DFT results

a-Fe<sub>46</sub>Co<sub>34</sub>Zr<sub>20</sub> by r²SCAN (remark: a learned potential made the glass) → ρ 7.784 g/cm³, mean coordination number ⟨r⟩ 12.4, average bond length 2.686 Å, ΔE<sub>form</sub> -0.00442 eV per atom
amorphous Co51Fe38P11 by r²SCAN (remark: a learned potential made the glass) → ρ 7.956 g/cm³, mean coordination number ⟨r⟩ 12.5, average bond length 2.539 Å, ΔE<sub>form</sub> -0.0426 eV per atom
melt-quenched amorphous 27.9Ta<sub>2</sub>O<sub>5</sub>-27.1Al<sub>2</sub>O<sub>3</sub>-45HfO<sub>2</sub> (mol%) by r²SCAN+rVV10 (remark: a learned potential made the glass) → ρ 6.974 g/cm³, modulus of elasticity in tension 122 GPa, average cation CN 5.55, average bond length 1.971 Å, ΔE<sub>form</sub> -3.28 eV per atom
melt-quenched amorphous Hf<sub>0.41</sub>Zr<sub>0.3</sub>Ba<sub>0.17</sub>Al<sub>0.12</sub>O<sub>1.18</sub>N<sub>0.393</sub> by r²SCAN+rVV10 (remark: a learned potential made the glass) → ρ 6.953 g/cm³, modulus of elasticity in tension 117 GPa, average cation CN 6.00, average bond length 2.254 Å, ΔE<sub>form</sub> -3.05 eV per atom
amorphous Ge28As23Se35Te14 by r²SCAN+rVV10 (remark: a learned potential made the glass) → ρ 4.805 g/cm³, modulus of elasticity in tension 25.3 GPa, mean coordination number ⟨r⟩ 2.80, average bond length 2.485 Å, ΔE<sub>form</sub> -0.0535 eV per atom
melt-quenched amorphous 90ZrO<sub>2</sub>-10TiO<sub>2</sub> (mol%) by r²SCAN+rVV10 (remark: a learned potential made the glass) → ρ 5.432 g/cm³, modulus of elasticity in tension 146 GPa, average cation CN 6.58, average bond length 2.124 Å, ΔE<sub>form</sub> -3.63 eV per atom
melt-quenched amorphous As<sub>42</sub>Ge<sub>18</sub>Te<sub>40</sub> by a learned potential → ρ 5.080 g/cm³, atomic density (N) 32.01 atoms/nm³, average coordination 2.844
melt-quenched amorphous Ge<sub>33.5</sub>S<sub>66.5</sub> by a learned potential → ρ 2.527 g/cm³, atomic density (N) 33.34 atoms/nm³, average coordination 2.675
melt-quenched amorphous 40ZrO<sub>2</sub>-30HfO<sub>2</sub>-30SiO<sub>2</sub> (mol%) by r²SCAN+rVV10 (remark: a learned potential made the glass) → ρ 5.700 g/cm³, modulus of elasticity in tension 112 GPa, average cation CN 5.66, average bond length 2.018 Å, ΔE<sub>form</sub> -3.44 eV per atom
a-Co<sub>69</sub>P<sub>20</sub>Mo<sub>6</sub>B<sub>5</sub> by r²SCAN (remark: a learned potential made the glass) → ρ 8.096 g/cm³, mean coordination number ⟨r⟩ 11.8, average bond length 2.468 Å, ΔE<sub>form</sub> -0.111 eV per atom
melt-quenched amorphous 61.1ZnO-20.8In<sub>2</sub>O<sub>3</sub>-18.1Ga<sub>2</sub>O<sub>3</sub> (mol%) by r²SCAN+rVV10 (remark: a learned potential made the glass) → ρ 6.003 g/cm³, modulus of elasticity in tension 105 GPa, average cation CN 4.73, average bond length 2.025 Å, ΔE<sub>form</sub> -1.75 eV per atom
amorphous Ti78Hf22 oxide by r²SCAN+rVV10 (remark: a learned potential made the glass) → ρ 5.293 g/cm³, modulus of elasticity in tension 130 GPa, average cation CN 5.88, average bond length 1.985 Å, ΔE<sub>form</sub> -3.40 eV per atom
amorphous Si58B23P19 oxide by r²SCAN+rVV10 (remark: a learned potential made the glass) → ρ 2.207 g/cm³, modulus of elasticity in tension 46.7 GPa, average cation CN 3.81, average bond length 1.560 Å, ΔE<sub>form</sub> -2.71 eV per atom
melt-quenched amorphous 73.4ZnO-26.6Ga<sub>2</sub>O<sub>3</sub> (mol%) by r²SCAN+rVV10 (remark: a learned potential made the glass) → ρ 5.330 g/cm³, modulus of elasticity in tension 91.9 GPa, average cation CN 4.32, average bond length 1.943 Å, ΔE<sub>form</sub> -1.76 eV per atom
a-Mo<sub>66</sub>W<sub>34</sub> by r²SCAN (remark: a learned potential made the glass) → ρ 12.86 g/cm³, mean coordination number ⟨r⟩ 12.9, average bond length 2.886 Å, ΔE<sub>form</sub> 0.365 eV per atom
melt-quenched amorphous 37Al<sub>2</sub>O<sub>3</sub>-38.4MgO-24.7SiO<sub>2</sub> (mol%) by r²SCAN+rVV10 (remark: a learned potential made the glass) → ρ 2.967 g/cm³, modulus of elasticity in tension 120 GPa, average cation CN 4.48, average bond length 1.839 Å, ΔE<sub>form</sub> -3.11 eV per atom